DFT results

We ran HSE06 hybrid DFT on Ca2MnPt4Ga3 (P-4m2) and found that its density of states within about 0.4 eV of the Fermi level is 0.308 states/eV per atom, its spin polarisation near the Fermi level is 0.30 % and its largest spin moment on one atom is 4.350 μB. We ran TASK on a neutral N interstitial in Ni2AgAl3 (P4/mmm) (24-atom cell) and found that its density of states within about 0.4 eV of the Fermi level is 0.334 states/eV per atom. When a neutral vacant Ir site in cubic intermetallic V6IrAl (No. 200) (cell size N_atoms = 32) is calculated with mBEEF, the density of states within about 0.4 eV of the Fermi level is 1.034 states/eV per atom. When an In substitutional on Ga in cubic intermetallic Ir2ZnGa (No. 225) (1/8 substitution) is calculated with GGA-PBEsol, the density of states within about 0.4 eV of the Fermi level is 0.319 states/eV per atom. When an Al substitutional on Ni in tetragonal intermetallic MgY2Ni (No. 123) (doped with 12.5% aluminum) is calculated with r²SCAN+rVV10, the density of states within about 0.4 eV of the Fermi level is 0.687 states/eV per atom. When a Mo substitutional on Al in cubic intermetallic PdAl2 (No. 225) (1/32 substitution) is calculated with GGA-PBEsol, the density of states within about 0.4 eV of the Fermi level is 0.402 states/eV per atom. When Ti2NbPd8 (C2/m) is calculated with WC, the density of states within about 0.4 eV of the Fermi level is 0.585 states/eV per atom. We ran r²SCAN+rVV10 on a Ru substitutional on Co in orthorhombic lanthanum cobalt carbide (LaCoC2) (No. 38) (1/8 substitution) and found that its density of states within about 0.4 eV of the Fermi level is 0.418 states/eV per atom.